CoPdCu2N (P4/mmm), -4.5% biaxial strain in the (001) plane by r²SCAN (remark: doubtful: the cells may be in different spin or electronic states, so their differences needn't come from the stated change) -> lattice strain perpendicular to the (001) planes 4.662 %